At the HSE06 hybrid DFT level, O-deficient site (V_O) with added F close to the a-HfO₂/a-In₃GaZn₂O₈ interface (0.1 Å into the amorphous HfO2 from interface 1) (remark: one site in one model; a lower state of another sort isn't counted; a lower structure may be missing; not checked against measurements) shows a binding energy (positive if bound) relative to interstitial F 5.7 Å into the amorphous HfO2 (Fermi level at the VBM of amorphous In3GaZn2O8) of 0.21 eV.